First-principles data

amorphous HfO$_{2}$ with 6.7 OH per 100 Å² of surface, reaction O-H* + Hf(NMe2)4 → O-Hf(NMe2)3* + HNMe2 (Hf(NMe2)4 = tetrakis(dimethylamido)hafnium) at a full inhibitor layer of imidazole (bound by imidazole + OH* → C3H3N2* + H2O; 3.3 per nm²), less one molecule per cell,, 1.19 nm² supercell; HSE06-D3(BJ)//r2SCAN+rVV10 (remark: not checked against measurements; one patch of a glass that a learned potential made); reaction energy from the separated reactants to the adsorbed products: -1.78 eV; reaction energy to the fully separated products, referenced to the separated reactants: -1.28 eV
W (110), bare, reaction C4H7O* + H2O → C4H8O + OH* at a full inhibitor layer of butanoic acid (bound by nPrCOOH → C4H7O* + O* + ½ H2; 4.0 per nm²), 1.48 nm² supercell; optB88-vdW//r2SCAN+rVV10 (remark: r2SCAN+rVV10 missed its lab check on layers' densities and losses); activation barrier relative to the adsorbed state: 0.51 eV; apparent activation energy relative to the separated reactants: 0.06 eV; reaction energy from the separated reactants to the adsorbed products: -1.11 eV; reaction energy to the fully separated products, referenced to the separated reactants: 0.79 eV; by-product desorption energy: 1.90 eV
(OH + H)/Si(100)-(2×1) (1 OH and 1 H per dimer, all OH on the same side of the row), reaction O-H* + HfCl4 → O-HfCl3* + HCl at a full inhibitor layer of (dimethylamino)trimethylsilane (bound by SiMe3(NMe2) + H* → SiC3H9* + C2H7N; 3.4 per nm²), less one molecule per cell,, 1.18 nm² surface unit cell, gas-phase pressure of 10 Pa; transition-state theory on ωB97M-V//r2SCAN+rVV10 (remark: not checked against measurements; from a constrained structure, not a true saddle; with estimated vibrations); Arrhenius activation energy of the reaction from the adsorbed state at 250 °C: 1.14 eV; log10 of the forward rate constant from the adsorbed state (s⁻¹) at 250 °C: 2.1; log10 of the reactive sticking probability at 250 °C: -4.5
bare Mo(110), MoO2Cl2 adsorbed on a full inhibitor layer of (dimethylamino)dimethyl(3,3,3-trifluoropropyl)silane (bound by SiMe2(C2H4CF3)(NMe2) → SiC7H15NF3* + ½ H2; 2.0 per nm²), 1.54 nm² cell; transition-state theory on r2SCAN+rVV10 (remark: not checked against measurements; the adsorbed precursor is ionized, so this holds only at about one per cell; with estimated vibrations); Arrhenius activation energy for molecular desorption (400 °C): 0.70 eV; log10(A$_{des}$ / s⁻¹) for molecular desorption at 400 °C: 16.4; base-10 logarithm of the rate constant for desorption of the intact molecule in s⁻¹ at 250 °C: 9.6; base-10 logarithm of the rate constant for desorption of the intact molecule in s⁻¹ at 400 °C: 11.2; base-10 logarithm of the rate constant for desorption of the intact molecule in s⁻¹ at 550 °C: 12.1
TiN(100) (clean surface), reaction Co(iPr-amd)2 → C16H33CoN4* + H* (by C-H scission, with the H going to the surface's N; Co(iPr-amd)2 = bis(N,N'-diisopropylacetamidinato)cobalt), 1.78 nm² supercell; r2SCAN+rVV10 (remark: not checked against measurements); reaction energy from the separated reactants to the adsorbed products: -1.68 eV
OH-covered wurtzite CoO(0001) (5.7 bridging OH/nm²) as a model for the native oxide on Co, HfCl4 adsorbed on a full inhibitor layer of butylphosphonic acid (bound by BuPO3H2 → PC4H10O3* + H*; 2.8 per nm²), less one molecule per cell,, 1.40 nm² supercell; r2SCAN+rVV10 (remark: not checked against measurements; includes a rearrangement of the surface); molecular ΔE$_{ads}$ (negative for binding): -3.08 eV
Cu (111), bare, reaction CoCp(CO)2 → C7H4CoO2* + H* (by C-H scission; CoCp(CO)2 = dicarbonyl(cyclopentadienyl)cobalt), 0.88 nm² surface unit cell, gas-phase pressure of 10 Pa; transition-state theory on r2SCAN+rVV10 (remark: this method missed its lab check on sticking probabilities; a structure isn't fully relaxed); Arrhenius activation energy of the reaction from the adsorbed state at 250 °C: 1.10 eV; base-10 logarithm of the Arrhenius A factor for reaction from the adsorbed precursor state in s⁻¹ at 250 °C: 13.3; log10 of the forward rate constant from the adsorbed state (s⁻¹) at 250 °C: 2.7
a-Si$_{3}$N$_{4}$ slab terminated by NH$_{2}$ (4.3 nm⁻²) and NH (4.3 nm⁻²), reaction C9H22NO3Si* → C9H20O3Si + NH2* at a full inhibitor layer of (3-aminopropyl)triethoxysilane (bound by APTES → SiC9H22NO3* + H*; 1.7 per nm²), 1.16 nm² supercell; transition-state theory on ωB97M-V//r2SCAN+rVV10 (remark: r2SCAN+rVV10 missed its lab check on layers' densities and losses; its edge-sharing tetrahedra may be unusually reactive; one patch of a glass that a learned potential made; the slab has a lower form); Arrhenius activation energy of the forward reaction at 250 °C: 2.89 eV; log10[k₊ (s⁻¹)] for the forward reaction at 250 °C: -15.4; log10 of the rate constant of the reverse reaction in s⁻¹ at 250 °C: -12.2; Arrhenius-form activation energy for release of the gaseous product from the surface at 250 °C: 1.22 eV; log10[k$_{des}$(product) (s⁻¹)] at 250 °C: 8.0
amorphous Ta$_{2}$O$_{5}$ with 4.7 OH per 100 Å² of surface, reaction MoCl5 → MoCl4* + Cl* at a full inhibitor layer of butanethiol (bound by BuSH + OH* → C4H9S* + H2O; 3.1 per nm²), less one molecule per cell,, 1.27 nm² supercell; optB88-vdW//r2SCAN+rVV10 (remark: not checked against measurements; in the adsorbed product the ligand only bridges to the surface; one patch of a glass that a learned potential made; other bonds change too; the inhibitors move aside, over an unknown barrier; the slab has a lower form); reaction energy from the separated reactants to the adsorbed products: -1.41 eV
Ru(0001) surface covered by disordered RuO$_{2}$ with 3.8 OH/nm² (Ru native-oxide model), reaction [C4H9S]* + MoCl5 → Cl* + [C4H9S]MoCl4 at a full inhibitor layer of butanethiol (bound by BuSH + OH* → C4H9S* + H2O; 3.8 per nm²), less one molecule per cell,, 1.57 nm² surface unit cell, gas-phase pressure of 10 Pa; transition-state theory on rev-vdW-DF2//r2SCAN+rVV10 (remark: not checked against measurements; from a constrained structure, not a true saddle; its electronic state is in doubt; one patch of a glass that a learned potential made; the adsorbed precursor is ionized, so this holds only at about one per cell; the reference layer relaxed to a lower form; with estimated vibrations); Arrhenius activation energy of the reaction from the adsorbed state at 400 °C: 0.22 eV; log10 of the forward rate constant from the adsorbed state (s⁻¹) at 400 °C: 9.4
Pt (111), bare, reaction MoO2Cl2 → MoO2Cl* + Cl* at a full inhibitor layer of acetic acid (bound by AcOH → C2H3O2* + ½ H2; 7.2 per nm²), less one molecule per cell,, 1.67 nm² surface unit cell, gas-phase pressure of 10 Pa; transition-state theory on r2SCAN+rVV10 (remark: not checked against measurements; an inhibitor lifts off the surface, over an unknown barrier; from a constrained structure, not a true saddle; includes a rearrangement of the surface; the inhibitors move aside, over an unknown barrier; the top may be a constrained point on the way into the layer; with estimated vibrations); Arrhenius activation energy of the reaction from the adsorbed state at 400 °C: 0.28 eV; base-10 logarithm of the Arrhenius A factor for reaction from the adsorbed precursor state in s⁻¹ at 400 °C: 12.6; log10 of the forward rate constant from the adsorbed state (s⁻¹) at 400 °C: 10.5; log10 of the rate constant of the reverse reaction in s⁻¹ at 400 °C: 10.1; log10 of the forward rate per site in s⁻¹ at 400 °C, ignoring the reverse reaction: 2.7
Ru (0001), bare, reaction Ru(tmm)(CO)3 → Ru(tmm)(CO)2* + CO* (Ru(tmm)(CO)3 = tricarbonyl(trimethylenemethane)ruthenium) at a full inhibitor layer of (dimethylamino)trimethylsilane (bound by SiMe3(NMe2) → SiC5H14N* + ½ H2; 1.9 per nm²), 1.57 nm² surface unit cell, gas-phase pressure of 10 Pa; transition-state theory on r2SCAN+rVV10 (remark: not checked against measurements; from a constrained structure, not a true saddle; the inhibitors move aside, over an unknown barrier; the inhibitors turn to a higher form, which may not be needed; the top may be a constrained point on the way into the layer; with estimated vibrations); Arrhenius activation energy of the reaction from the adsorbed state at 250 °C: 1.11 eV; log10 of the forward rate constant from the adsorbed state (s⁻¹) at 250 °C: 1.3
amorphous MoO3 with 4.1 OH per nm² (a model of molybdenum's native oxide), carrying the product of O-H* + Ru(tmm)(CO)3 → O-Ru(CO)3(tmm·H)*, H2 adsorbed, 1.46 nm² cell; r2SCAN+rVV10 (remark: not checked against measurements; one patch of a glass that a learned potential made); molecular ΔE$_{ads}$ (negative for binding): -0.24 eV
amorphous WO$_{3}$ with 4.1 OH/nm² (model of the native oxide on W), reaction O-H* + Ru(EtCp)(dmpd) → O-Ru(dmpd)* + EtCpH (Ru(EtCp)(dmpd) = (2,4-dimethylpentadienyl)(ethylcyclopentadienyl)ruthenium), 1.46 nm² supercell; optB88-vdW//r2SCAN+rVV10 (remark: r2SCAN+rVV10 missed its lab check on barriers; one patch of a glass that a learned potential made); activation barrier relative to the adsorbed state: 0.64 eV; apparent activation energy relative to the separated reactants: -0.57 eV
(0001) facet of hexagonal La$_{2}$O$_{3}$ bearing 10.0 hydroxyl (OH) groups per square nanometer, reaction [C6H5N]H* + Hf(NMe2)4 → [C6H5N]Hf(NMe2)3* + HNMe2 (Hf(NMe2)4 = tetrakis(dimethylamido)hafnium) at a full inhibitor layer of aniline (bound by aniline + OH* → C6H6N* + H2O; 3.3 per nm²), 1.20 nm² supercell; optB88-vdW//r2SCAN+rVV10 (remark: not checked against measurements; other bonds change too; the slab has a lower form; the surface has many forms, and lower ones may exist); reaction energy from the separated reactants to the adsorbed products: 0.56 eV; reaction energy to the fully separated products, referenced to the separated reactants: 0.35 eV
amorphous SiO2 with 4.1 OH per nm², Mo(CO)6 adsorbed on a full inhibitor layer of (dimethylamino)dimethyl(octyl)silane (bound by SiMe2(nOct)(NMe2) + H* → SiC10H23* + C2H7N; 2.8 per nm²), 1.45 nm² cell, gas at 10 Pa; transition-state theory on optB88-vdW//r2SCAN+rVV10 (remark: not checked against measurements; one patch of a glass that a learned potential made; the slab has a lower form; with estimated vibrations); log10 of the fractional coverage of physisorbed or chemisorbed intact molecules in equilibrium with the gas at 250 °C, not counting reactions: -3.9